Compound; Case; Functional; Remark; Lowest energy barrier for converting two metal-bonded hydrogen atoms into one metal-bonded hydrogen and a hydroxyl group in a single hop (charge state 0) [eV]; Lowest single-jump barrier, M–H → M′–H, charge 0 [eV]
an O vacancy holding two H in amorphous InGaZnO4; mean over sites; HSE06; "a learned potential made the glass; not checked against measurements"; 1.34; 0.77